{"formula": "orthorhombic In₃AlPNSb₂", "sg": "Pmm2", "case": "periodic 1/1 multilayer", "xc": "LDA", "calculated band gap [eV]": 0.0}
{"formula": "orthorhombic Pd₂GeSi", "sg": "Pmc2₁", "xc": "revPBE", "density of states within about 0.4 eV of the Fermi level [states/eV per atom]": 0.267}
{"formula": "orthorhombic CaLaPbSn₅", "sg": "Pmm2", "case": "periodic 1/1 multilayer", "xc": "PBE", "density of states within about 0.4 eV of the Fermi level [states/eV per atom]": 0.475}
{"formula": "rhombohedral Mg₂LiAu", "sg": "R-3m", "case": "periodic 2/2 multilayer", "xc": "SevenNet-l3i5 (machine-learned potential)", "volume [Å³/atom]": 19}
{"formula": "trigonal CdMgZn₂Se₄", "sg": "P3m1", "xc": "PBEsol", "hole mass (harmonic mean over directions) [m_e]": 0.306, "shear modulus (Hill average) [GPa]": 19.50, "Young's modulus (Hill average) [GPa]": 52.38, "elastic constant C11 [GPa]": 81.88, "elastic constant C12 [GPa]": 43.95, "elastic constant C13 [GPa]": 37.62}
{"formula": "orthorhombic PbHfN₂", "sg": "Ima2", "xc": "PBE", "mean electron effective mass [m_e]": 0.41}
{"formula": "PtPdSiGe", "sg": "Pmc21", "case": "1 + 1 superlattice", "xc": "PBE", "density of states within about 0.4 eV of the Fermi level [states/eV per atom]": 0.274}
{"formula": "monoclinic Sn₄SSe₃", "sg": "Pm", "xc": "rev-vdW-DF2", "density [g/cm³]": 5.804, "mean distance to the nearest neighbour [Å]": 2.740, "lattice constant a [Å]": 4.426, "lattice constant b [Å]": 4.158, "lattice constant c [Å]": 11.57, "β of the conventional cell [°]": 90.05}